DFT results

* Ga2 In2 La3 (010) [C2/m, no. 12], 10.4 Å film: HSE (remark: doubtful: it includes the strain energy of another functional's geometry) surface energy γ 0.96 J/m^2
* V4Mo4Cr [I4/mmm], (110) surface, 6.4 Å film: r²SCAN surface energy γ 2.88 J/m^2